{"compound": "hexagonal CdSe", "system": "Ti in an interstitial position (Ti_{i})", "method": "r2SCAN+rVV10", "remark": "the spin is unsure; a lower state may be missing", "number of unpaired spins in charge state +3": 1, "number of unpaired spins in charge state +2": 2, "Ti local moment for q = +3 (PAW sphere) [μ_B]": 0.97, "Ti local moment for q = +2 (PAW sphere) [μ_B]": 1.63}
{"compound": "ZrHfO4", "space_group": "P-1", "system": "B-on-O substitution (BO), ordered alloy, Wyckoff position 2i with 1 Hf, 2 Zr and 1 O neighbors at an average distance of 2.20 Å", "method": "r2SCAN meta-GGA", "number of unpaired spins in charge state +5": 0.0, "number of unpaired spins in charge state +3": 0.0, "number of unpaired spins in charge state +1": 0.0, "number of unpaired spins in charge state 0": 1, "number of unpaired spins in charge state -1": 0.0, "number of unpaired spins in charge state -3": 0.0}